Calculated properties

We ran binary-encounter-Bethe (BEB) theory on G0W0 levels//ωB97X-D3(BJ) on gaseous SiF(OMe)3 (name: fluorotrimethoxysilane) (remark: not checked against measurements) and found that its electron-impact ionization rate coefficient (Maxwellian electrons, kT = 2 eV) is 1.8e-16 m³/s, its electron-impact ionization rate coefficient (Maxwellian electrons, kT = 3 eV) is 1.9e-15 m³/s, its electron-impact ionization rate coefficient (Maxwellian electrons, kT = 5 eV) is 1.6e-14 m³/s and its electron-impact ionization rate coefficient (Maxwellian electrons, kT = 10 eV) is 9.7e-14 m³/s.

When gaseous GeH3(NEt2) (name: (diethylamino)germane) is calculated with binary-encounter-Bethe (BEB) theory on G0W0 levels//ωB97X-D3(BJ) (remark: not checked against measurements), the electron-impact ionization rate coefficient (Maxwellian electrons, kT = 2 eV) is 5e-16 m³/s, the electron-impact ionization rate coefficient (Maxwellian electrons, kT = 3 eV) is 3.9e-15 m³/s, the electron-impact ionization rate coefficient (Maxwellian electrons, kT = 5 eV) is 2.6e-14 m³/s and the electron-impact ionization rate coefficient (Maxwellian electrons, kT = 10 eV) is 1.3e-13 m³/s.